Calculated properties

Q: What does r2SCAN+rVV10 give for RbLiPbBr4 (P21/m)?
A: The 4p-projected electron count per Rb site in the occupied bands is 6.0, the normalized first moment of the occupied Rb 4p projected density of states about the VBM is -9.41 eV, the 6s-projected electron count per Pb site in the occupied bands is 2.0, the normalized first moment of the occupied Pb 6s projected density of states about the VBM is -6.36 eV, the 6p-projected electron count per Pb site in the occupied bands is 1.3 and the 4p-projected electron count per Br site in the occupied bands is 5.6.

Q: What does r²SCAN give for Zr3CoB7 (Cmcm)?
A: The 4d-projected electron count per Zr site in the occupied bands is 3.0, the zirconium 4d band centre (filled states only, Fermi level at zero) is -3.41 eV, the 3d-projected electron count per Co site in the occupied bands is 7.7, the cobalt 3d band centre (filled states only, Fermi level at zero) is -2.62 eV, the 2p-projected electron count per B site in the occupied bands is 2.5 and the boron 2p band centre (filled states only, Fermi level at zero) is -4.94 eV.